Calculated properties

Task: estimate the LDA on r2SCAN+rVV10 geometries result for a short-circuited Mo(110)/Hf0.5Zr0.5O2(001)/Mo(110) capacitor with a polar Pca2_1 film (8 cation planes thick, ordered alloy, bcc Mo strained to fit the film, abrupt single-domain model, polarization counted from cubic fluorite, with 1/6 O added for each outermost cation at its top interface, polarized away from the top interface) (remark: not checked against measurements).
Answer: shift of the top interface's electron barrier from the stoichiometric interface's -0.15 eV

Task: estimate the TASK on r2SCAN+rVV10 geometries result for a short-circuited W(110)/Hf0.5Zr0.5O2(001)/W(110) capacitor with a polar Pca2_1 film (8 cation planes thick, ordered alloy, bcc W strained to fit the film, abrupt single-domain model, polarization counted from cubic fluorite, with 1/6 O removed for each outermost cation at its top interface, polarized toward the top interface) (remark: not checked against measurements).
Answer: shift of the top interface's electron barrier from the stoichiometric interface's -0.16 eV

Task: estimate the r2SCAN+rVV10 result for a shorted capacitor of wurtzite Al0.67Sc0.33N (0001) between Ti-ended TiN(111) electrodes (8 cation planes thick, ordered alloy with zigzag chains of the rarer cation, rock-salt TiN strained to fit the film, abrupt single-domain model, with 1/3 N removed for each outermost cation at its top interface, polarized away from the top interface) (remark: not checked against measurements; the electrode is strained by up to 5.6%).
Answer: shift of the top interface's electron barrier from the stoichiometric interface's -0.31 eV

Task: estimate the TASK on r2SCAN+rVV10 geometries result for (0001)-oriented wurtzite Al0.67Sc0.33N between shorted (111)-oriented platinum electrodes (8 cation planes thick, ordered alloy with zigzag chains of the rarer cation, fcc Pt strained to fit the film, abrupt single-domain model, with Si in place of all the outermost cations at its top interface, polarized toward the top interface) (remark: not checked against measurements; an electrode reconstructed).
Answer: shift of the top interface's electron barrier from the stoichiometric interface's 0.21 eV

Q: What does RPBE on r2SCAN+rVV10 geometries give for a shorted capacitor of polar (Pca21) Hf0.5Zr0.5O2 (111) between Ru(0001) electrodes (6 cation planes thick, ordered alloy, hcp Ru strained to fit the film, abrupt single-domain model, polarization counted from cubic fluorite, with La in place of all the outermost cations and 1/2 O removed for each outermost cation at its top interface, polarized away from the top interface) (remark: not checked against measurements)?
A: The shift of the top interface's electron barrier from the stoichiometric interface's is 0.63 eV.

Q: What does RPBE on r2SCAN+rVV10 geometries give for a shorted capacitor of wurtzite Al0.67Sc0.33N (0001) between Al(111) electrodes (8 cation planes thick, ordered alloy with zigzag chains of the rarer cation, fcc Al strained to fit the film, abrupt single-domain model, with 1 N added for each outermost cation at its top interface, polarized toward the top interface) (remark: not checked against measurements; an electrode reconstructed; a band edge is near the Fermi level in r2SCAN+rVV10, so carriers may spill into the film; an electrode reconstructed in the reference capacitor)?
A: The shift of the top interface's electron barrier from the stoichiometric interface's is -1.02 eV.

Task: estimate the PBEsol on r2SCAN+rVV10 geometries result for a shorted capacitor of polar (Pca21) Hf0.5Zr0.5O2 (001) between Ti-ended TiN(111) electrodes (8 cation planes thick, ordered alloy, rock-salt TiN strained to fit the film, abrupt single-domain model, polarization counted from cubic fluorite, with 1 O removed for each outermost cation at its top interface, polarized toward the top interface) (remark: not checked against measurements; a band edge is near the Fermi level in r2SCAN+rVV10, so carriers may spill into the film; the reference film became distorted at an interface).
Answer: shift of the top interface's electron barrier from the stoichiometric interface's -0.25 eV

Q: What does LDA on r2SCAN+rVV10 geometries give for a short-circuited SrRuO3/BaTiO3/SrRuO3 (001) capacitor with a tetragonal P4mm film and RuO2-terminated electrodes (17 cation planes thick, ending in BaO, cubic perovskite SrRuO3 strained to fit the film, abrupt single-domain model, with Ca in place of all the outermost cations at its top interface, polarized toward the top interface) (remark: not checked against measurements; sensitive to spin; a band edge may be pinned at the Fermi level; sensitive to spin in the reference capacitor)?
A: The shift of the top interface's electron barrier from the stoichiometric interface's is 0.06 eV.

Q: What does PBEsol on r2SCAN+rVV10 geometries give for a shorted capacitor of polar (Pca21) Hf0.5Zr0.5O2 (001) between Si-ended CoSi2(001) electrodes (8 cation planes thick, ordered alloy, fluorite-type CoSi2 strained to fit the film, abrupt single-domain model, polarization counted from cubic fluorite, with 1 O removed for each outermost cation at its top interface, polarized away from the top interface) (remark: not checked against measurements; the electrode is strained by up to 5.1%)?
A: The shift of the top interface's electron barrier from the stoichiometric interface's is -0.02 eV.

Task: estimate the LDA on r2SCAN+rVV10 geometries result for tetragonal (P4mm) PbTiO3(001) sandwiched between short-circuited Pt(001) electrodes (17 cation planes thick, ending in TiO2, fcc Pt strained to fit the film, abrupt single-domain model, with Hf in place of all the outermost cations at its top interface, polarized away from the top interface) (remark: not checked against measurements; a band edge may be pinned at the Fermi level).
Answer: shift of the top interface's electron barrier from the stoichiometric interface's -0.21 eV